Calculated properties

PBEsol gives CoPtNiAl (R3m) a unit-cell edge length a of 2.695 Å, a unit cell dimension c of 24.01 Å, a ρ of 11.21 g/cm³, a ⟨d_NN⟩ of 2.474 Å and a minimum atomic pair distance r_min of 2.418 Å.
r2SCAN+rVV10 gives a gold-on-lead substitution in rock salt PbS (1 out of 16) a unit-cell edge length a of 5.932 Å, an average of the 6 shortest interatomic distances from the doping site of 2.988 Å and a volumetric strain based on volume per atom of -0.724 %.
r2SCAN gives In2NAs (Pmc21) a unit-cell edge length a of 3.908 Å, a b lattice parameter of 6.791 Å and a unit cell dimension c of 6.397 Å.
r2SCAN predicts that Hf2RuSi2 (C2/m) has a unit-cell edge length a of 9.914 Å, a b lattice parameter of 3.997 Å, a unit cell dimension c of 9.422 Å, a ρ of 10.39 g/cm³, a ⟨d_NN⟩ of 2.508 Å and a conventional-cell β of 118.3 deg.
PBEsol gives a ruthenium-on-iron substitution in Nb2FeGa3 (P63/mmc) (1 out of 6) a unit-cell edge length a of 5.038 Å, a unit cell dimension c of 7.887 Å, an average of the 6 shortest interatomic distances from the doping site of 2.509 Å and a volumetric strain based on volume per atom of 0.916 %.
r2SCAN predicts that a gold-on-palladium substitution in BaPd2Cu3 (P6/mmm) (1 out of 12) has a unit-cell edge length a of 5.427 Å, a unit cell dimension c of 4.179 Å, an average of the 6 shortest interatomic distances from the doping site of 2.630 Å and a volumetric strain based on volume per atom of 0.608 %.
r2SCAN gives an arsenic-on-niobium substitution (12-fold site) in Nb5Se4 (I4/m) (1 out of 15) a unit-cell edge length a of 9.874 Å, a unit cell dimension c of 3.654 Å, an average of the 12 shortest interatomic distances from the doping site of 2.797 Å and a volumetric strain based on volume per atom of 4.484 %.
r2SCAN predicts that Cu3Sn (I4/mmm) has a unit-cell edge length a of 3.892 Å and a unit cell dimension c of 7.407 Å.
PBEsol gives a two-dimensional structure of PdGeS3 (remark: doubtful: this method may have relaxed the cell to another structure than the given one) a unit-cell edge length a of 3.449 Å, a b lattice parameter of 5.975 Å and a thickness between the outermost atoms of 10.61 Å.
r2SCAN predicts that a cobalt-on-nickel substitution (9-fold site) in MgScNi (P31m) (1 out of 9) has a unit-cell edge length a of 6.997 Å, a unit cell dimension c of 3.707 Å, an average of the 9 shortest interatomic distances from the doping site of 2.740 Å and a volumetric strain based on volume per atom of -0.282 %.
PBEsol predicts that Mn2Fe4Ni (R-3m) has a unit-cell edge length a of 2.419 Å, a unit cell dimension c of 41.72 Å, a ρ of 9.237 g/cm³, a ⟨d_NN⟩ of 2.383 Å and a minimum atomic pair distance r_min of 2.374 Å.
r2SCAN predicts that a cadmium-on-tungsten substitution in D019 WIr3 (1 out of 6) has a unit-cell edge length a of 5.514 Å, a unit cell dimension c of 4.425 Å, an average of the 12 shortest interatomic distances from the doping site of 2.793 Å and a volumetric strain based on volume per atom of 0.862 %.
HSE06 predicts that As substituting for Sn (2-fold site) in CaSn2O4 (Imma) (25% As) has a unit-cell edge length a of 6.131 Å, a b lattice parameter of 7.642 Å, a unit cell dimension c of 9.533 Å, an average of the 2 shortest interatomic distances from the doping site of 1.805 Å and a volumetric strain based on volume per atom of 3.370 %.
r2SCAN predicts that an iridium-on-tantalum substitution in Ta2Si (I4/mcm) (1 out of 16) has a unit-cell edge length a of 6.143 Å, a unit cell dimension c of 5.034 Å, an average of the 15 shortest interatomic distances from the doping site of 3.002 Å and a volumetric strain based on volume per atom of -1.095 %.
r2SCAN gives Zn substituting for Cu in V3Cu2 (I4/mmm) (1 in 10) a unit-cell edge length a of 3.015 Å, a unit cell dimension c of 13.89 Å, an average of the 14 shortest interatomic distances from the doping site of 2.719 Å and a volumetric strain based on volume per atom of 0.649 %.
r2SCAN gives CsMg2Zn2As3 (Pmmm) a unit-cell edge length a of 4.211 Å, a b lattice parameter of 4.412 Å and a unit cell dimension c of 10.78 Å.
PBEsol gives KNaSn2Cl6 (R3) a unit-cell edge length a of 7.467 Å and a unit cell dimension c of 18.70 Å.
In experiments on CuO (monoclinic, C2/c), the density is 6.4 g/cm³ (298 K). PBEsol predicts that rock salt CuO has a unit-cell edge length a of 4.178 Å, a ρ of 7.246 g/cm³, a ⟨d_NN⟩ of 2.089 Å and an average bond length from Cu to its 6 closest atoms of 2.089 Å.
r2SCAN gives a zirconium-on-titanium substitution (14-fold site) in Ti3Mo2Ni (P4/mmm) (dopant: Zr, 16.7%) a unit-cell edge length a of 3.164 Å, a unit cell dimension c of 9.272 Å, an average of the 14 shortest interatomic distances from the doping site of 2.915 Å and a volumetric strain based on volume per atom of 3.445 %.
r2SCAN predicts that Sr2PdGe2 (C2/m) has a unit-cell edge length a of 11.51 Å, a b lattice parameter of 4.461 Å, a unit cell dimension c of 11.25 Å, a ρ of 5.474 g/cm³, a ⟨d_NN⟩ of 2.803 Å and a conventional-cell β of 116.2 deg.
PBEsol gives Mn3Ge (Pm-3n) a unit-cell edge length a of 4.469 Å, a ρ of 8.837 g/cm³, a ⟨d_NN⟩ of 2.300 Å and an average bond length from Mn to its 14 closest atoms of 2.597 Å.
r2SCAN gives a copper-on-germanium substitution in Sc3CoGa3Ge2 (P31m) (1 out of 6) a unit-cell edge length a of 6.609 Å, a unit cell dimension c of 3.944 Å, an average of the 9 shortest interatomic distances from the doping site of 2.682 Å and a volumetric strain based on volume per atom of -0.637 %.
r2SCAN predicts that an arsenic-on-bismuth substitution in rhombohedral Ba2BiTaO6 (1 out of 7) (remark: doubtful: the cells may differ in a second way, such as a distortion that only some of them made, so their differences needn't come from the stated change) has a unit-cell edge length a of 6.076 Å, a unit cell dimension c of 14.76 Å, an average of the 6 shortest interatomic distances from the doping site of 2.326 Å and a volumetric strain based on volume per atom of 0.068 %.
r2SCAN predicts that a bismuth-on-tellurium substitution in Ga4SnSb2Te (I-42m) (1 out of 4) has a unit-cell edge length a of 6.149 Å, a unit cell dimension c of 12.45 Å, an average of the 4 shortest interatomic distances from the doping site of 2.739 Å and a volumetric strain based on volume per atom of 0.112 %.